Simulation summary

Q: What does r²SCAN give for La₃CuGeS₇(101̄0) surface in P6₃, #173?
A: The surface energy is 0.65 J/m2.